Computed values

| Formula | Space group | Method | Remark | E_f [eV per atom] |
|---|---|---|---|---|
| monoclinic NiAgCu2 | P21/m | BLYP | doubtful: it includes the strain energy of another functional's geometry | 0.2 |
| orthorhombic TaNb4VN6 | Amm2 | DFT (PBEsol) | - | -1.3 |
| trigonal Hf2Nb3WN6 | P3m1 | DFT (PBE) | - | -1.1 |
| Zn2Cd2TeSe2S | P2 | rSCAN | doubtful: it includes the strain energy of another functional's geometry | -0.7 |